monoclinic Sr2MgB2S6 [C2/m] by r²SCAN -> mean clamped-ion dielectric constant 4.669, mean long-wavelength refractive index 2.161
MnGa2Sn6 [P-62m] by HSE12 (remark: not the ground state; doubtful) -> spin polarization P close to the Fermi level -15.07 %
tetragonal KP3 [I4/mcm], in the unit cell of RbP3 by TM -> calculated direct band gap 1.320 eV
cubic CuGaAl [F-43m] by r²SCAN -> volume 15.6 A^3/atom
orthorhombic MgPbSe2 [Pmn2_1] by HSE06 -> calculated direct band gap 1.951 eV
Heusler NbRu2Ga [Fm-3m] by vdW-DF-cx -> volume 14.6 A^3/atom
trigonal PbMg3SeTe3 [P3m1] by HSE06 (remark: without LO-TO splitting) -> top zone-centre optical mode 290 cm^-1
In4P3As [R-3m] by HSE06 -> bulk elastic modulus 82 GPa
rhombohedral Cd2Au3Si [R-3m] by PBEsol -> bulk elastic modulus 121 GPa
orthorhombic TiIr [Pnma] by r2SCAN+rVV10 -> E_f -0.86 eV/atom
tetragonal ordered In0.5Ga0.5As0.5P0.5 [P-4m2], -1.5% uniaxial deformation along [001] by HISS -> volume 23.6 A^3/atom
hexagonal LaRh2Zn3 [P6/mmm], +1% uniaxial deformation along [1-100] by r²SCAN -> lowest optical phonon frequency at Γ (imaginary shown as negative) 85.02 cm^-1
rhombohedral AuGeAs [R3m] by PBEsol -> lowest optical phonon frequency at Γ (imaginary shown as negative) 65.65 cm^-1
tetragonal Dy2AsO2 [I4/mmm] by r²SCAN -> E_f -2.87 eV/atom
alpha-GeTe [R3m], at 0.5 GPa by PBEsol -> lowest optical phonon frequency at Γ (imaginary shown as negative) 73.79 cm^-1, Tr(κ_L)/3 at room temperature 4.468 W m⁻¹ K⁻¹, lattice thermal conductivity parallel to c (300 K) 3.927 W m⁻¹ K⁻¹, isotopically pure lattice thermal conductivity κ_pure at room temperature, averaged over x, y and z 4.569 W m⁻¹ K⁻¹; vs experimental value: GeTe (R3m) at ambient pressure: thermal conductivity 4.4 W/(m K), thermal conductivity 3 W/(m K) (300 K, lattice part)
monoclinic ordered Cd2Sn0.5Si0.5O4 [P2/m] by OFR2 -> calculated electronic band gap 0.73 eV
trigonal MgBeZnTe3 [P3m1] by TASK -> hole effective mass (harmonic mean over directions) 0.345 m₀
orthorhombic AtBr3 [Cmc2_1] by rev-vdW-DF2 (remark: without LO-TO splitting) -> top zone-centre optical mode 169 cm^-1
cubic In3BN4 [P-43m] by PET-OMat-S (machine-learned potential) -> lowest optical phonon frequency at Γ (imaginary shown as negative) 121.1 cm^-1
cubic Tl3NbS4 [I-43m] by PBEsol -> volume 27.2 A^3/atom
tetragonal PdAuAgIn [P4_2/mmc] by r2SCAN+SOC -> E_f -0.29 eV/atom
monoclinic Mg4ZnCdS6 [C2/m] by vdW-DF2 -> calculated direct band gap 1.434 eV
rhombohedral Ba3MgC4N8 [R-3m] by HSE06 -> crystal density 3.531 g/cm^3, mean NN distance 1.565 Å, unit-cell parameter a 8.173 Å, cell parameter along the c axis 14.55 Å, average distance between Mg and its 6 nearest neighbours 2.354 Å, average distance between Ba and its 6 nearest neighbours 2.782 Å
L10 PtPd by rev-vdW-DF2 -> E_f -0.03 eV/atom